Calculated properties

reaction Rh(acac)(cod)* → Rh(cod)* + acac* on Rh(211) precovered with 11.2 H per nm², 1.78 nm² cell, acac: acetylacetonate, cod: 1,5-cyclooctadiene by rev-vdW-DF2 (remark: this method missed its lab check on clean surfaces' barriers; only an estimate, as no saddle converged) -> forward barrier E$_{a}$,fwd, referenced to the adsorbed reactant 0.29 eV